First-principles data

formula & symmetry & system & functional & remark & result \\
\hline
MoP & No. 187 & freestanding 0.84-nm-thick (10-10)-oriented thin film, 6 atomic layers thick, different top and bottom surfaces, ordered adsorption of N (9.7 atoms/nm²) on the P-terminated top only, conduction along [0001] at 300 K & r2SCAN & not checked against measurements; the adsorbed layer is unstable against desorbing as molecules & ballistic conductance per unit width for a Fermi level shift of -0.2 eV 6.20 G₀/nm; ballistic conductance per unit width for a Fermi level shift of -0.1 eV 6.09 G₀/nm; ballistic conductance per unit width for a Fermi level shift of +0.1 eV 7.13 G₀/nm; ballistic conductance per unit width for a Fermi level shift of +0.2 eV 7.79 G₀/nm \\
TiSi$_{2}$ & No. 70 & fluorine at an interstitial site (F$_{i}$), competing low-energy geometry with off-lattice host Si, F coordination: 2 Si + 1 Ti, d(F–nearest ideal Si site) = 1.14 Å & RPBE on rescaled r2SCAN geometries & not checked against measurements & relative energy (above r2SCAN's most stable site, which has F next to 1 Si and 2 Ti, host Si displaced off the lattice sites; without zero-point energy) -0.03 eV \\
otherwise adsorbate-free Ge(001)-(2×1) & - & reaction BH2* → BH* + H* (decomposition of an adsorbed fragment; the group's H moves to a surface Ge atom that is three or more bonds from its site, and its B atom bonds to a surface Ge atom that is two bonds from its site) at the two atoms of one dimer (Ge-BH2 and Ge-H), 2.56 nm² supercell & rev-vdW-DF2//r2SCAN+rVV10 & not checked against measurements; a state with two lone dangling bonds may have a lower, spin-polarized form; the surface rearranged as it relaxed & reaction energy ΔE 0.60 eV \\
amorphous In-Ga-Zn oxide (In:Ga:Zn = 4:2:3) & - & O atom (bonded to 1 In and 2 Ga; 2.81 Å from the defect) at interstitial H (charge -1; as a hydroxyl; nearest metals In at 2.4 Å, In at 2.5 Å, Ga at 2.9 Å, Ga at 2.9 Å and In at 3.1 Å) & r2SCAN & such values missed their lab check; a learned potential made the glass; it may ionize in a larger cell; metals trap two of the electrons, and in HSE06 such forms are almost never as stable as charge +1; includes a lasting rearrangement of the glass & NQCC C_Q for ¹⁷O 5.88 MHz; asymmetry parameter η of the electric field gradient tensor 0.12 \\